Computed values

r2SCAN+rVV10//rev-vdW-DF2 gives Ru(CH2CHCHCH2)(CO)3(g) + 11 O3(g) → Ru(s) + 7 CO2(g) + 3 H2(g) + 11 O2(g) (remark: this method missed its lab check, putting depositions too far uphill) an electronic energy change of the reaction, ΔE of -42.44 eV, a ΔG_rxn (200 °C, each gas at 1 bar) of -48.32 eV, a ΔG_rxn (300 °C, each gas at 1 bar) of -49.48 eV and a ΔG_rxn (400 °C, each gas at 1 bar) of -50.63 eV.

RPBE//rev-vdW-DF2 gives the reaction 3 Rh(CH2CHCH2)3(g) + 4/3 Si3H8(g) → Rh3Si4(s) + 9 CH3CHCH2(g) + 5/6 H2(g) (remark: this method missed its lab check, putting depositions too far uphill) an electronic energy change of the reaction, ΔE of -12.25 eV, a ΔG_rxn (200 °C, each gas at 1 bar) of -16.09 eV, a ΔG_rxn (300 °C, each gas at 1 bar) of -16.97 eV and a ΔG_rxn (400 °C, each gas at 1 bar) of -17.83 eV.

rev-vdW-DF2 gives the reaction MoO2I2(g) + 3/2 Si2H6(g) → Mo(s) + SiI2(g) + 2 SiO(g) + 9/2 H2(g) (remark: this method missed its lab check, putting depositions too far uphill) an electronic energy change of the reaction, ΔE of 2.94 eV, a ΔG_rxn (200 °C, each gas at 1 bar) of -0.26 eV, a ΔG_rxn (300 °C, each gas at 1 bar) of -0.87 eV and a ΔG_rxn (400 °C, each gas at 1 bar) of -1.48 eV.

RPBE//rev-vdW-DF2 gives the reaction Rh(C2H4)2(acac)(g) + 3/2 N2H4(g) → Rh(s) + 2 C2H4(g) + 3 HCN(g) + 2 CO(g) + 5 H2(g) (acac: acetylacetonate) (remark: this method missed its lab check, putting depositions too far uphill) an electronic energy change of the reaction, ΔE of 5.60 eV, a ΔG_rxn (200 °C, each gas at 1 bar) of -2.41 eV, a ΔG_rxn (300 °C, each gas at 1 bar) of -3.76 eV and a ΔG_rxn (400 °C, each gas at 1 bar) of -5.12 eV.

r2SCAN+rVV10//rev-vdW-DF2 predicts that the reaction Ir(acac)(CO)2(g) + 1/2 chd(g) → Ir(s) + Hacac(g) + 1/2 C6H6(g) + 2 CO(g) (Hacac: acetylacetone (enol), acac: acetylacetonate, chd: 1,3-cyclohexadiene) (remark: this method missed its lab check, putting depositions too far uphill) has an electronic energy change of the reaction, ΔE of 1.10 eV, a ΔG_rxn (200 °C, each gas at 1 bar) of -0.46 eV, a ΔG_rxn (300 °C, each gas at 1 bar) of -0.75 eV and a ΔG_rxn (400 °C, each gas at 1 bar) of -1.03 eV.

rev-vdW-DF2 predicts that the reaction Al(C2H5)3(g) + RuO4(g) → RuAl(s) + 3/2 C2H4(g) + 3/2 C2H6(g) + 2 O2(g) (remark: this method missed its lab check, putting depositions too far uphill) has an electronic energy change of the reaction, ΔE of 2.23 eV, a ΔG_rxn (200 °C, each gas at 1 bar) of 0.25 eV, a ΔG_rxn (300 °C, each gas at 1 bar) of -0.14 eV and a ΔG_rxn (400 °C, each gas at 1 bar) of -0.52 eV.

r2SCAN+rVV10//rev-vdW-DF2 predicts that the reaction Ti(N(CH3)2)2Cl2(g) + 3 SiH3N(CH3)2(g) → TiSi2(s) + 5 CH3NCH2(g) + SiCl2(g) + 7 H2(g) (remark: this method missed its lab check, putting depositions too far uphill) has an electronic energy change of the reaction, ΔE of 9.63 eV, a ΔG_rxn (200 °C, each gas at 1 bar) of 3.04 eV, a ΔG_rxn (300 °C, each gas at 1 bar) of 1.90 eV and a ΔG_rxn (400 °C, each gas at 1 bar) of 0.75 eV.

RPBE//rev-vdW-DF2 predicts that the reaction Rh(acac)(CO)2(g) + 1/2 [AlCl3]2(g) + 2 H2(g) → RhAl(s) + CH3CCC(CH3)O(g) + 2 CO(g) + 3 HCl(g) + H2O(g) (acac: acetylacetonate) (remark: this method missed its lab check, putting depositions too far uphill) has an electronic energy change of the reaction, ΔE of 4.14 eV, a ΔG_rxn (200 °C, each gas at 1 bar) of 1.28 eV, a ΔG_rxn (300 °C, each gas at 1 bar) of 0.72 eV and a ΔG_rxn (400 °C, each gas at 1 bar) of 0.16 eV.

RPBE//rev-vdW-DF2 predicts that the formation of solid MoSi2 from gaseous Mo(PF3)6 and Si2H6 with release of 6 PF3(g) and 3 H2(g) (remark: this method missed its lab check, putting depositions too far uphill) has an electronic energy change of the reaction, ΔE of 0.33 eV, a ΔG_rxn (200 °C, each gas at 1 bar) of -5.02 eV, a ΔG_rxn (300 °C, each gas at 1 bar) of -6.02 eV and a ΔG_rxn (400 °C, each gas at 1 bar) of -7.00 eV.

optB88-vdW//rev-vdW-DF2 predicts that the reaction Ti(C6H6)2(g) + 3 Al(C2H5)3(g) → Al3Ti(s) + 2 C6H6(g) + 9 C2H4(g) + 9/2 H2(g) (remark: this method missed its lab check, putting depositions too far uphill) has an electronic energy change of the reaction, ΔE of 6.67 eV, a ΔG_rxn (200 °C, each gas at 1 bar) of -1.53 eV, a ΔG_rxn (300 °C, each gas at 1 bar) of -2.98 eV and a ΔG_rxn (400 °C, each gas at 1 bar) of -4.42 eV.

optB88-vdW//rev-vdW-DF2 gives the reaction Co(acac)3(g) + 3/2 SiH3Cl(g) → CoSi(s) + 9/4 CH3CHCHC(CH3)O(g) + 1/2 SiHCl3(g) + 15/4 CO(g) + 7/2 H2(g) (acac: acetylacetonate) (remark: this method missed its lab check, putting depositions too far uphill) an electronic energy change of the reaction, ΔE of 5.28 eV, a ΔG_rxn (200 °C, each gas at 1 bar) of -0.98 eV, a ΔG_rxn (300 °C, each gas at 1 bar) of -2.12 eV and a ΔG_rxn (400 °C, each gas at 1 bar) of -3.25 eV.

RPBE//rev-vdW-DF2 gives the reaction Co(acac)2(g) + Al(CH3)3(g) → CoAl(s) + 9/5 CH2CCHCCH(g) + 4 CO(g) + 79/10 H2(g) (acac: acetylacetonate) (remark: this method missed its lab check, putting depositions too far uphill) an electronic energy change of the reaction, ΔE of 11.96 eV, a ΔG_rxn (200 °C, each gas at 1 bar) of 2.36 eV, a ΔG_rxn (300 °C, each gas at 1 bar) of 0.76 eV and a ΔG_rxn (400 °C, each gas at 1 bar) of -0.86 eV.